Simulation summary

Calculations on molybdenum digermanide in P4/nmm, no. 129 with DFT (r2SCAN) yield a formation energy from the elements of -0.1 eV/atom.
With DFT (r2SCAN), we obtain for NaLa6Hf10Se6S20 in C2/m a total magnetic moment per atom of 0.0 μ_B/atom.
With r2SCAN+DMFT at 600 K, paramagnetic, we obtain for LaCuO3 in Pm-3m, no. 221 (double counting: following, kelvin: 600) a PM-state E_gap (DMFT) of 0.0 eV.
With DFT-PBEsol, we obtain for LuPa3N4 in P4/nmm, no. 129 a theoretical VBM–CBM gap of 0.0 eV.